First-principles data

LiAlSiS$_4$ (I$\bar{4}$, #82) was studied in PET-OMAD-S (machine-learned potential) (remark: without LO-TO splitting), where its top zone-centre optical mode equals 524 cm-1.
Within MACE-MPA-0 (machine-learned potential), WAu$_5$Pd$_2$ (Fmmm, #69) is found to have a bulk modulus B of 147 GPa.
TlGaSeTe (P$\bar{6}$m2, #187) was studied in MACE-MPA-0+D3(BJ) (machine-learned potential), where its volume equals 28.7 Å3/atom.
Within DFT-HSE06, NbPd$_2$ (Immm, #71) (+3% uniaxial strain along [100], other dimensions held) is found to have a DOS within ~0.2 eV of E$_F$ of 0.488 states/eV per atom, a mean magnitude of the group velocity on the Fermi surface of 6.384 10⁵ m/s, an energy relative to the unstrained structure of 11.21 meV per atom and a uniaxial stress (+ tensile, − compressive) of 7.686 GPa.